Compound, Space group, System, Method, Remark, Result
Mo, Im3̄m, "complex of an interstitial O atom and a substitutional P_Mo defect, supercell size: 108 sites", PBEsol on rescaled r²SCAN geometries, "not checked against measurements; the interaction reaches far, so further shells and periodic images may matter", "binding energy (of the most stable configuration found, positive if they attract) 0.773 eV"
"Re adatom on a free-standing 1T-ZrS₂ monolayer with a nearest-neighbour S divacancy across the layer, one vacancy in the top and one in the bottom face", -, -, r²SCAN+rVV10, this method missed its lab check; includes a lasting relaxation of the sheet; the empty opening is metastable, "binding energy (at its deepest site, against the free atom, positive if bound) 5.51 eV; energy relative to the free atom (at the transition state for passing through) -4.27 eV; energy relative to bulk Re (at its deepest site) 2.45 eV; energy relative to bulk Re (at the transition state for passing through) 3.69 eV; energy relative to an adatom on the pristine sheet (at its deepest site) -1.15 eV; energy relative to an adatom on the pristine sheet (at the transition state for passing through) 0.08 eV"
one F atom on free-standing monolayer h-BN with a four-atom hole (one N and its three neighbours), -, -, HSE06-D3(BJ) on r²SCAN+rVV10 geometries, barely checked against measurements; a lower site may be missing, "binding energy (at its deepest site, against the free atom, positive if bound) 3.49 eV; energy relative to ½ F2 (at its deepest site) -2.73 eV; energy relative to an adatom on the pristine sheet (at its deepest site) -2.40 eV"
RuAl, Pm3̄m, "C_i–C_i defect pair, CsCl-type host, 108-site supercell, C–C distance 3.06 Å, 2 host neighbours shared, environment of each C 2 Al + 4 Ru", r2SCAN meta-GGA, not checked against measurements, binding energy (positive if they attract) -0.213 eV
Al, Fm3̄m, "interstitial N paired with F sitting off-centre in the Al vacancy, supercell size: 108 sites", RPBE on rescaled r²SCAN geometries, "not checked against measurements; may include binding to the vacancy beside F; the interaction reaches far, so further shells and periodic images may matter", "binding energy (of the most stable configuration found, positive if they attract) 0.298 eV"
one Na adatom on freestanding perfect 1H-WSe₂ monolayer with the in-plane lattice expanded by 4% biaxially, -, -, HSE06+rVV10 on r²SCAN+rVV10 geometries, the same calculation in r2SCAN+rVV10 missed its lab check, "binding energy (at its deepest site, against the free atom, positive if bound) 1.39 eV; energy relative to the free atom (at the transition state for passing through) 2.39 eV"
Ir, Fm-3m, "Mn-H pair (Mn on Ir's site and interstitial H), 108-site supercell, 4.30 Å apart, sharing 1 host neighbour, H beside 6 Ir", RPBE on rescaled r²SCAN geometries, not checked against measurements, binding energy (positive if they attract) 0.017 eV
"Sr adatom on a free-standing 1T-PtS₂ monolayer with a nearest-neighbour S divacancy across the layer, one vacancy in the top and one in the bottom face", -, -, RPBE on r²SCAN+rVV10 geometries, the same calculation in r2SCAN+rVV10 missed its lab check; the empty opening is metastable, "binding energy (at its deepest site, against the free atom, positive if bound) 4.04 eV; energy relative to the free atom (at the transition state for passing through) -1.49 eV; energy relative to an adatom on the pristine sheet (at its deepest site) -2.13 eV; energy relative to an adatom on the pristine sheet (at the transition state for passing through) 0.43 eV"